PBEsol+DMFT gives RuPtO4 (space group P21/c) a largest lasting moment of a d shell in the paramagnet of 1.011 μB, a largest instantaneous moment of a d shell of 1.734 μB and a mass enhancement of the quasiparticles of 2.516.

HSE06 predicts that C substituting for O (4-fold site) in high-pressure clinoenstatite (MgSiO3) (space group C2/c) (8.33% C) has a lattice constant a of 9.745 Å, a lattice constant b of 8.911 Å, a lattice constant c of 5.022 Å, a mean distance from the doped site to its nearest neighbour of 1.793 Å and a change in volume per atom of 4.242 %.